Computed values

[GGA-PBEsol] KHSe (R3m): lowest zone-centre optic mode frequency (negative when imaginary) = 89.54 cm⁻¹, average high-frequency dielectric constant = 3.353, long-wavelength refractive index n∞ averaged over polarisation directions = 1.831, birefringence (ne − no) = -0.063
[r2SCANh] carbon dioxide (CO₂) (P4₂/mnm), at 6 GPa: calculated bandgap = 8.11 eV
[r²SCAN] ordered PbGe₀.₅Si₃.₅ (R3m) (remark: doubtful: two programs disagree under PBEsol; metallic, and in good metals electrons carry most of the heat; the lattice part leaves out scattering by electrons, so may be too high): average lattice thermal conductivity at 300 K = 27.40 W/m·K, κL (⊥ c, 300 K) = 35.43 W/m·K, average lattice thermal conductivity of the isotopically pure crystal at 300 K = 29.70 W/m·K
[SevenNet-0+D3(BJ) (machine-learned potential)] ordered CdSe₀.₅Te₀.₅ (I4̄2d), at 1 GPa: volume per atom = 30.9 Å³/atom
[HSEsol] ordered Ba₀.₅Ca₀.₅PAs (P1̄): volume per atom = 24.1 Å³/atom
[GGA-PBEsol] Ru₃Ta₂La (P4/mmm): volume per atom = 17.5 Å³/atom
[GGA-PBEsol] NiYB₂ (Amm2), +0.75% uniaxial strain along [100]: electronic density of states near the Fermi level (within about 0.2 eV) = 0.666 states/eV per atom, avg. Fermi velocity vF = 2.579 10⁵ m/s, energy relative to the unstrained structure = 0.376 meV per atom, uniaxial stress (+ tensile, − compressive) = 1.212 GPa
[HSE03] Hg₂CdS₃ (I4̄m2): calculated bandgap = 0.78 eV